Computed values

When Mo (Im-3m) is measured, the shear modulus is 117 GPa (297 K), the Young's modulus is 343 GPa (single crystal or bulk), the C11 is 460 GPa (bcc) and the C12 is 176 GPa (bcc, single crystal, 298 K). According to DFT-PBEsol, Mo has a density of electronic states g(E) within roughly 0.2 eV on either side of the Fermi level of 0.615 states/eV per atom, a ⟨vF⟩ of 8.062 10⁵ m/s, a Hill shear modulus of 126.5 GPa, a polycrystalline Young's modulus (Hill) of 330.2 GPa, a C11 of 497.2 GPa and a C12 of 173.8 GPa. According to DFT-r2SCAN, Ge4 Nb1 Ta2 Ti1 (I-4m2) has a density of electronic states g(E) within roughly 0.2 eV on either side of the Fermi level of 0.604 states/eV per atom. At the SCAN level, Cu1 Rh1 Ru1 Ta1 (P4mm) (on the lattice of TaRuRhAl) shows a density of electronic states g(E) within roughly 0.2 eV on either side of the Fermi level of 0.420 states/eV per atom and a ⟨vF⟩ of 4.479 10⁵ m/s. According to DFT-PBEsol, Au1 Ti1 (P4/nmm) (on the lattice of TiCu) has a density of electronic states g(E) within roughly 0.2 eV on either side of the Fermi level of 0.424 states/eV per atom, a ⟨vF⟩ of 5.085 10⁵ m/s, a direction-averaged Drude plasma frequency of 4.697 eV, an ab-plane unscreened plasma frequency of 5.196 eV, a c-axis Drude plasma frequency of 3.492 eV and a (ρλ)_avg over directions of 12.03 10⁻¹⁶ Ω m².